compound, space group, theory, remark, result
CoPt2Zn, No. 123, r²SCAN, -, energy above the hull (EAH) 11 meV atom⁻¹; cohesive energy (E_coh) 4.76 eV per atom; N(E_F) 0.34 per eV per atom; Sommerfeld constant without mass enhancement 3.20 mJ/(mol K²)
CCuNb3, No. 63, r²SCAN, -, energy above the hull (EAH) 70 meV atom⁻¹
PdZnIn4, P4/mmm, r²SCAN, -, energy above the hull (EAH) 5 meV atom⁻¹
CV6Zn2, No. 189, r²SCAN, -, energy above the hull (EAH) 71 meV atom⁻¹
double perovskite Ca2CrMoO6, -, r2SCAN+U, -, energy above the hull (EAH) 4 meV atom⁻¹
AsCa, No. 194, r2SCAN+rVV10, -, energy above the hull (EAH) 31 meV atom⁻¹
HfInIrMg, No. 99, r²SCAN, -, energy above the hull (EAH) 59 meV atom⁻¹; cohesive energy (E_coh) 4.94 eV per atom; N(E_F) 0.20 per eV per atom; Sommerfeld constant without mass enhancement 1.88 mJ/(mol K²); calculated density 11.23 g/cc
BiSeY, No. 129, r2SCAN+rVV10, -, energy above the hull (EAH) 58 meV atom⁻¹
MgSb3Zr5, No. 193, r²SCAN, -, energy above the hull (EAH) 63 meV atom⁻¹
Au2Ba6Ga, No. 69, r2SCAN+rVV10, -, energy above the hull (EAH) 0.0 meV atom⁻¹; cohesive energy (E_coh) 3.14 eV per atom; N(E_F) 0.73 per eV per atom; Sommerfeld constant without mass enhancement 15.48 mJ/(mol K²); calculated density 5.70 g/cc; E_form (SOC) -0.463 eV per atom
HgIn8, No. 139, r²SCAN, -, energy above the hull (EAH) 24 meV atom⁻¹
CeAg2In, Fm-3m, r²SCAN, -, energy above the hull (EAH) 8 meV atom⁻¹
V4CrMn5, P4/mmm, r²SCAN, -, energy above the hull (EAH) 6 meV atom⁻¹
In5MgSn2, No. 55, r²SCAN, -, energy above the hull (EAH) 88 meV atom⁻¹
CLa6Sb2, No. 225, r2SCAN+rVV10, -, energy above the hull (EAH) 92 meV atom⁻¹; cohesive energy (E_coh) 5.01 eV per atom; N(E_F) 0.99 per eV per atom; Sommerfeld constant without mass enhancement 21.06 mJ/(mol K²); E_form (SOC) -0.708 eV per atom
Cs4I13OsPr6, No. 12, r2SCAN+rVV10, 4f levels left out, energy above the hull (EAH) 0.0 meV atom⁻¹; total mag. moment w/o 4f contribution 0.00 μB per formula unit; E_form (SOC) -1.530 eV per atom
I4PuTl, No. 12, r2SCAN+rVV10, -, energy above the hull (EAH) 35 meV atom⁻¹
AgIn5, No. 65, r²SCAN, -, energy above the hull (EAH) 71 meV atom⁻¹
Ca2NSn, No. 11, r²SCAN, -, energy above the hull (EAH) 64 meV atom⁻¹; cohesive energy (E_coh) 3.87 eV per atom; N(E_F) 0.18 per eV per atom; Sommerfeld constant without mass enhancement 1.68 mJ/(mol K²); calculated density 3.86 g/cc; E_form (SOC) -0.821 eV per atom
In5Pb3, No. 123, r²SCAN, -, energy above the hull (EAH) 20 meV atom⁻¹
Sm2RuGe2, C2/m, r²SCAN, -, energy above the hull (EAH) 16 meV atom⁻¹
BiCl6Na2, No. 12, r2SCAN+rVV10, -, energy above the hull (EAH) 60 meV atom⁻¹; cohesive energy (E_coh) 2.87 eV per atom; calculated density 3.24 g/cc; E_form (SOC) -1.418 eV per atom
Ba4RhCl3, P2/c, r2SCAN+rVV10, -, energy above the hull (EAH) 41 meV atom⁻¹; cohesive energy (E_coh) 4.08 eV per atom; calculated density 4.65 g/cc
Sr3Ca2P3, P63/mcm, r2SCAN+rVV10, -, energy above the hull (EAH) 31 meV atom⁻¹; cohesive energy (E_coh) 3.83 eV per atom
Rb2S3Tc, No. 12, r2SCAN+rVV10, -, energy above the hull (EAH) 82 meV atom⁻¹; cohesive energy (E_coh) 3.93 eV per atom; calculated density 3.38 g/cc
BaRhSi, No. 129, r2SCAN+rVV10, -, energy above the hull (EAH) 0.0 meV atom⁻¹; N(E_F) 0.44 per eV per atom; Sommerfeld constant without mass enhancement 3.12 mJ/(mol K²)
Ga3Hf3NiPd2, No. 174, r²SCAN, -, energy above the hull (EAH) 3 meV atom⁻¹
In7Sc, No. 225, r²SCAN, -, energy above the hull (EAH) 59 meV atom⁻¹
Co4Si4Y3, No. 217, r²SCAN, -, energy above the hull (EAH) 51 meV atom⁻¹
Ru3SnTa2, No. 47, r²SCAN, -, energy above the hull (EAH) 95 meV atom⁻¹; cohesive energy (E_coh) 6.65 eV per atom; N(E_F) 0.65 per eV per atom; Sommerfeld constant without mass enhancement 9.18 mJ/(mol K²); calculated density 13.58 g/cc; E_form (SOC) -0.306 eV per atom
TiCo4Zn, F-43m, r²SCAN, -, energy above the hull (EAH) 66 meV atom⁻¹
Li2ScNpTe4, P2/m, r2SCAN+rVV10, -, energy above the hull (EAH) 33 meV atom⁻¹